Calculated properties

| Compound | Space group | Case | Functional | Remark | Result |
|---|---|---|---|---|---|
| gaseous Ni(C4H10O2PS2)2 (C4H10O2PS2 has SMILES CCOP(=S)([S-])OCC) | - | from the crystal with space group P21/c, 2 formula units per primitive cell | r²SCAN on an unrelaxed geometry taken from a crystal | - | energy of the S = 1 state relative to the S = 0 state 84 kJ/mol |
| Si dangling bond (backed by two C and one N) with added H near the interface of nitrided SiO2 on 4H-SiC(11-20) | - | Δz = 0.7 Å into 4H-SiC from interface 2 | HISS | one site in one model; a lower structure may be missing; the same calculation in HSE06 missed its lab check | passivation energy (negative if exothermic) relative to molecular H2, for EF at the 4H-SiC mid-gap -1.73 eV |
| the aqueous cleavage of the Si-N bond of Si(NHSiH3)2(NH2)-NH2 (a cluster model of silicon nitride) by acid hydrolysis with H3O⁺ | - | 3 further explicit waters, etchant at 1 mol/L, associative path | r²SCAN-D4/SMD//B3LYP-D4 | this method missed its lab check; the vibrations don't confirm a saddle | activation free energy from the separated reactants to the first transition state (Si–O bond formation) at 25 °C 6.8 kJ/mol |
| rhodium metal | Fm-3m | uniaxial strain ⊥ (111), zero transverse strain | r2SCAN | run without spin, though a magnetic state lies lower at the highest stress; past the first instability in r2SCAN | strain energy at 12% tensile strain 233.6 meV per atom; strain energy at 15% tensile strain 333.0 meV per atom; strain energy at 18% tensile strain 437.4 meV per atom; strain energy at 21% tensile strain 543.8 meV per atom; strain energy at 24% tensile strain 649.7 meV per atom; strain energy at 27% tensile strain 753.3 meV per atom |